amorphous InGaZnO4 of low density (5.24 g/cm³), O atom (of a hydroxyl; neighbours Zn at 1.97 Å (which has 4 O), In at 2.16 Å (3 O), In at 2.55 Å (6 O); H at 0.968 Å; 0.97 Å from the defect) at interstitial H (charge -1; as a hydroxyl; nearest metals Zn at 2.4 Å, In at 2.6 Å, In at 3.0 Å, Ga at 3.2 Å and Ga at 3.2 Å) | r²SCAN (remark: such values missed their lab check; a learned potential made the glass; metals trap two of the electrons, and in HSE06 such forms are almost never as stable as charge +1; includes a lasting rearrangement of the glass) | ¹⁷O QCC (C_Q) -6.77 MHz | η (EFG) 0.43
non-crystalline In–Ga–Zn oxide with [In]:[Ga]:[Zn] = 2:1:1, O atom (bonded to 3 In and 1 Ga at 1.84 to 2.61 Å), sample 3, generated by quenching, no defect introduced | r2SCAN with semicore states (remark: such values missed their lab check; a learned potential made the glass) | ¹⁷O QCC (C_Q) 4.83 MHz
amorphous In-Ga-Zn oxide (In:Ga:Zn = 5:1:6), O atom (bonded to 1 Ga and 3 Zn; 3.87 Å from the defect) at an O vacancy (charge +2; the missing O was bonded to 1 In, 1 Ga and 2 Zn; nearest metals Zn at 2.0 Å, Ga at 2.1 Å, In at 2.3 Å, Zn at 2.8 Å and Zn at 3.0 Å) | LAK on r2SCAN geometries (remark: such values missed their lab check; a learned potential made the glass) | ¹⁷O QCC (C_Q) 3.83 MHz